DFT results

At the DFT (r2SCAN) level, Sc3TiN4 [Cmmm] shows a λ × mean-squared phonon energy from r2SCAN (SOC correction included, if any) of 760 meV² and an ω_log of 42.4 meV.

At the r2SCANh level, In2AlP3 [Imm2] shows a magnetization M of 0.00 μ_B/atom.

At the DFT (r2SCAN) level, Cu4Zn3Ga2 [R-3m] shows a ΔEf of -0.10 eV atom⁻¹.

According to r2SCAN with independent particles and HSE06's gap, at long wavelengths, PaTaO5 [C2/c] has a static birefringence Δn (IPA) of 0.128 and a static refractive index in the independent-particle approximation of 2.11.

At the r2SCAN+U level, Cu5Cr2O10 [P-1] shows a ΔEf of -1.16 eV atom⁻¹.

According to r2SCAN+U, with HSE06's ε∞, Cu4Mg2V6O21 [P1] has a maximum zone-center phonon frequency with LO-TO splitting of 1028 cm^-1 and a static birefringence of 0.497.

At the DFT (r2SCAN) level, MoMn2B4 [Immm] shows a volume per atom of 8.6 Å3/atom.

At the DFT (r2SCAN) level, the (201) Sc2Ti2N3 surface [C2/m] shows a workfunction of 3.06 eV.